First-principles data

Task: estimate the r2SCAN-L result for Mg<sub>7</sub>PbGe<sub>4</sub> (space group Imm2) (middle pair) (remark: doubtful).
Answer: D(E) averaged from about 0.4 eV below to about 0.4 eV above E<sub>F</sub> 0.273 states/eV per atom

Q: What does DFT-HSE06 give for HfAlC<sub>2</sub>(110) (space group P4/mmm) (9.0 Å film) (remark: doubtful)?
A: The D(E) averaged from about 0.2 eV below to about 0.2 eV above E<sub>F</sub> is 0.450 states/eV per atom.

Task: estimate the DFT-PBEsol result for CuCoAs (space group P4/nmm).
Answer: D(E) averaged from about 0.4 eV below to about 0.4 eV above E<sub>F</sub> 0.680 states/eV per atom, spin polarisation in the vicinity of the Fermi level 4.36 % and maximum site-projected spin moment 0.128 Bohr magnetons

Q: What does HSE03 give for MgCdZnS<sub>3</sub>(10-10) (space group P6<sub>3</sub>mc) (10.3 Å film)?
A: The EA is 3.91 eV.

Task: estimate the DFT-HSE06 result for ZnCdGaNO<sub>2</sub> (space group P2<sub>1</sub>).
Answer: Zn<sub>2</sub>GaNO<sub>2</sub>–Cd<sub>2</sub>GaNO<sub>2</sub> mixing energy (Cmc21 endmembers as reference) 1.926 meV per atom

Task: estimate the DFT-r2SCAN result for Sn<sub>5</sub>BiSe<sub>6</sub> (space group C2/m).
Answer: enthalpy of formation -0.35 eV atom⁻¹

Task: estimate the HSEsol result for silver(II) sulfate(100) (space group I-4) (5.9 Å film).
Answer: D(E) averaged from about 0.2 eV below to about 0.2 eV above E<sub>F</sub> 0.414 states/eV per atom

Q: What does DFT-r2SCAN give for the (010) surface of In2ZrF6 (space group C2/m) (11.6 Å film)?
A: The EA is 3.38 eV.